Calculated properties

r²SCAN+rVV10 run on monoclinic InMg2AgSe4 [Cm] finished: energy above hull = 36 meV/atom, cohesive energy = 3.48 eV/atom, density = 4.56 g/cm³
r2SCAN run on BiSc3S6 [P21/m] finished: energy above hull = 47 meV/atom, cohesive energy = 4.92 eV/atom, density = 4.24 g/cm³, formation energy with spin-orbit coupling = -1.672 eV/atom